Crystal; Symmetry; System; Method; Remark; Binding energy (positive if they attract) [eV]
Cu; Fm-3m; Ta-H pair (Ta on Cu's site and interstitial H), 108-site supercell, 4.05 Å apart, sharing 1 host neighbour, H beside 6 Cu; PBEsol on rescaled r2SCAN geometries; not checked against measurements; 0.026